Simulation summary

Compound, Symmetry, Method, Mean Ag on-site force constant [N/m], Mean Ba on-site force constant [N/m], Mean Sb on-site force constant [N/m], Mean O on-site force constant [N/m]
Ba3AgSbO6, R-3c, DFT (r2SCAN), 58, 105, 525, 140